Calculated properties

[revPBE] Hf2NbN3 in Immm, (001) surface, 9.5 Å film (remark: doubtful: it includes the strain energy of another functional's geometry): surface energy per unit area = 2.54 J/m^2